Calculated properties

We ran LDA on In2SSe2 monolayer, α-In2Se3 structure, selenium-indium-sulfur-indium-selenium from the bottom (uniform polarization reversal at fixed lattice) (remark: not checked against measurements) and found that its switching energy barrier is 54.17 meV per 5-atom cell.